DFT results

## monoclinic ZrO2 in P21/c, Fe on Zr's site, charge -1, 5 unpaired electrons
DFT-r2SCAN results
Fe displacement from the ideal lattice site: 0.12 angstrom